First-principles data

* [GeF2(OH)2(H2O)2] dissolved in water, octahedral, spin multiplicity 1: ωB97M-V/SMD//B3LYP-D4 with no outer waters germanium–fluorine Wiberg bond order (WBO) 0.54, Ge–OH Wiberg bond index 0.70, Wiberg index of the germanium–water bond 0.32